Simulation summary

Within GGA-PBEsol, GaScAl2Mg6O12 (Pm) is found to have a mean separation ⟨d⟩ between gallium and its 5 closest neighbors of 1.893 Å and a mean separation ⟨d⟩ between scandium and its 5 closest neighbors of 1.984 Å. Within GGA-PBEsol, Ga3In2Y3N8 (Cm) is found to have a mean separation ⟨d⟩ between gallium and its 5 closest neighbors of 2.180 Å.